First-principles data

[r²SCAN] LiSrB₉O₁₅ (R3c, rhombohedral): shortest B–O bond length = 1.35 Å, shortest Li–O bond length = 1.98 Å, shortest Sr–O bond length = 2.71 Å
[r2SCAN+rVV10] Ba₂MgIn₂P₄ (C2/m, monoclinic): volume per atom = 25.6 Å³ per atom